DFT results

Within WC, Pb3Na in P4/mmm is found to have a density of states N(E) averaged over approximately E_F ± 0.4 eV of 0.419 states/eV per atom.
ordered Sn0.125Si0.375Ge0.5 in Cm (-1.5% biaxial strain in the (100) plane) was studied in r2SCAN, where its strain-induced change in total energy equals 6.307 meV/atom and its mean biaxial stress (tension positive) equals -2.978 GPa.
Within PBEsol, MgZnSi2N4 in Pc is found to have a unit cell dimension a of 5.013 Å, a unit-cell edge length b of 5.254 Å, a lattice parameter c of 8.082 Å, a mass density of 4.010 g cm⁻³, a mean NN distance of 1.820 Å and an angle β between the conventional lattice vectors a and c of 128.2 deg.
ordered Cd0.5Hg0.5S in R3m was studied in HSE06@PBE, where its computed minimum direct band gap equals 0.968 eV.
Within r2SCAN+D3(BJ), bulk Janus 2H-MoSSe is found to have a total energy with respect to the P-6m2 configuration with 35% unlike-atom pairs of -5.074 meV/atom.
Within HSE06@PBE, In2SeS in R3m is found to have a computed band-gap energy of 0.94 eV.
Fe2CoPd5 in P4/mmm was studied in EAM (force field), where its G_H equals 59.22 GPa, its Hill Young's modulus E_H equals 161.2 GPa, its single-crystal elastic constant C11 equals 288.7 GPa, its single-crystal elastic constant C12 equals 121.7 GPa, its single-crystal elastic constant C13 equals 172.5 GPa and its single-crystal elastic constant C33 equals 232.4 GPa.
BiCuRb4Br3 in P-6m2 was studied in RPBE, where its density of states N(E) averaged over approximately E_F ± 0.2 eV equals 0.345 states/eV per atom.